| formula | space group | system | method | result |
|---|---|---|---|---|
| ilmenite SnMgO$_3$ | - | - | HSE06@PBE | theoretical minimum direct band gap 4.800 eV |
| NiBe$_3$ | No. 139 | (100)-oriented surface, d$_{slab}$ = 6.3 Å | PBEsol | average DOS within approximately ±0.2 eV of the Fermi level 0.430 states/eV per atom |